Computed values

Q: What does r2SCAN give for HNa2P3 (space group P-1)?
A: The crystallographic density Dx is 1.91 g cm⁻³, the E_compound − E_competing phases is 73 meV/atom and the cohesive energy is 2.77 eV per atom.

Task: estimate the r2SCAN result for Ga2MoO6 (space group Pbcn).
Answer: magnetic moment 0.0 μB per atom